{"formula": "tetragonal CaScAl6", "sg": "P4/mmm, tetragonal", "case": "-3% biaxial strain in the (001) plane", "xc": "DFT (PBEsol)", "calculated electronic band gap [eV]": 0.00}
{"formula": "trigonal Ca2PdAu3Ga2", "sg": "P3m1, trigonal", "xc": "HSEsol+SOC", "calculated electronic band gap [eV]": 0.00}
{"formula": "Ga6PAs5", "sg": "C2", "case": "+1% uniaxial strain along [100]", "xc": "GW (G0W0 from PBEsol)", "calculated electronic band gap [eV]": 1.34}
{"formula": "MgV2O4", "sg": "R3m", "xc": "HSE06 hybrid DFT", "remark": "not the ground state", "calculated electronic band gap [eV]": 2.21}
{"formula": "tetragonal Li2LaSi2", "sg": "P4/mmm, tetragonal", "xc": "WC", "calculated electronic band gap [eV]": 0.00}
{"formula": "orthorhombic TlSr2BiO5", "sg": "Immm, orthorhombic", "xc": "DD-RSH-CAM", "calculated electronic band gap [eV]": 3.85}
{"formula": "Ti2Fe2RhCuAl2", "sg": "P-4m2", "xc": "HSE06 hybrid DFT", "calculated electronic band gap [eV]": 0.00}
{"formula": "B1 TlCl", "observed": "TlCl (CsCl structure, Pm-3m): band gap = 3.25 eV (4.2 K, indirect, X6+ to R6-)", "xc": "DD-r2SCANH", "calculated electronic band gap [eV]": 3.63}